formula  symmetry  case  method  remark  overall reaction energy per atom removed [eV]
LiF(100)  -  reaction Li* + F* + CH4(g) → Li vacancy + Li(CH3)(g) + HF(g) at a top Li atom (originally bonded to 5 F), 1.18 nm² cell  rev-vdW-DF2//r²SCAN+rVV10  r2SCAN+rVV10 missed its lab check on which materials etch  6.42
NiCl$_2$ in its bulk form  R-3m  etch reaction NiCl2(s) + 2 THF(g) → NiCl2(THF)2(g)  RPBE//r²SCAN+rVV10  only r2SCAN+rVV10 has a lab check's verdict  0.37
fluorinated α-Al$_2$O$_3$ (0001) surface with an F coverage of 15.3 nm⁻²  -  reaction Al* + 3 F* + SiCl4(g) → Al vacancy + AlF2Cl(g) + SiFCl3(g) at a top Al atom (originally bonded to 3 O and 3 F), periodic surface cell, 1.37 nm² in area  ωB97M-V//r²SCAN+rVV10  r2SCAN+rVV10 missed its lab check on which materials etch  4.36
ZrF$_4$ in its bulk form  C2/c  etch reaction ZrF4(s) + pyridine(g) → ZrF4(py)(g) (py = pyridine)  ωB97M-V//r²SCAN+rVV10  only r2SCAN+rVV10 has a lab check's verdict  1.50
fluorinated ($\bar{1}$11)-oriented slab of monoclinic HfO$_2$ with 18.3 × 10¹⁴ fluorine atoms per cm²  -  reaction Hf* + 4 F* + 3 HCl(g) → Hf vacancy + HfFCl3(g) + 3 HF(g) at a top Hf atom (originally bonded to already come out onto the surface, 6.3 Å from its site, and has 6 F), rebuilt surface structure, A$_{cell}$ = 1.31 nm²  RPBE//r²SCAN+rVV10  r2SCAN+rVV10 missed its lab check on which materials etch; the surface has many rebuilt forms, and lower ones may exist; the surface is metastable, as it has a lower form  1.70
SnF$_4$ in its bulk form  I4/mmm  etch reaction SnF4(s) + CH3OH(g) → SnF3(OCH3)(g) + HF(g)  rev-vdW-DF2//r²SCAN+rVV10  only r2SCAN+rVV10 has a lab check's verdict  1.65
fluorinated ($\bar{1}$11)-oriented slab of monoclinic HfO$_2$ with 18.3 × 10¹⁴ fluorine atoms per cm²  -  reaction Hf* + 4 F* + NH3(g) → Hf vacancy + HfF3(NH2)(g) + HF(g) at a top Hf atom (originally bonded to already come out onto the surface, 6.3 Å from its site, and has 6 F), rebuilt surface structure, A$_{cell}$ = 1.31 nm²  rev-vdW-DF2//r²SCAN+rVV10  r2SCAN+rVV10 missed its lab check on which materials etch; the surface has many rebuilt forms, and lower ones may exist; the surface is metastable, as it has a lower form  3.39
YF$_3$ in its bulk form  Pnma  etch reaction YF3(s) + 3 CH4(g) → Y(CH3)3(g) + 3 HF(g)  r²SCAN+rVV10  -  13.11
HfF$_4$ in its bulk form  C2/c  etch reaction HfF4(s) + HCOOH(g) → HfF3(HCOO)(g) + HF(g)  RPBE//r²SCAN+rVV10  only r2SCAN+rVV10 has a lab check's verdict  0.89
LaF$_3$(0001) facet  -  reaction La* + 3 F* + 3 SiI4(g) → La vacancy + LaI3(g) + 3 SiFI3(g) at a top La atom (originally bonded to 9 F), periodic surface cell, 1.33 nm² in area  HSE06-D3(BJ)//r²SCAN+rVV10  r2SCAN+rVV10 missed its lab check on which materials etch  4.66
α-AlF3(01-12) with one added AlF3 unit  -  reaction Al* + 3 F* + NH3(g) → AlF3(NH3)(g) at the added Al atom (originally bonded to 5 F), 1.92 nm² cell  rev-vdW-DF2//r²SCAN+rVV10  not checked against measurements  1.15
HfF$_4$ in its bulk form  C2/c  etch reaction HfF4(s) + 4 HCOOH(g) → Hf(HCOO)4(g) + 4 HF(g)  ωB97M-V//r²SCAN+rVV10  only r2SCAN+rVV10 has a lab check's verdict  3.25